* BaSrGaVO6 (F-43m): DFT-PBEsol (remark: doubtful: the cell and its end members may not have kept one structure) formation energy referenced to the Fm-3m phases of Ba2GaVO6 and Sr2GaVO6 8.766 meV atom⁻¹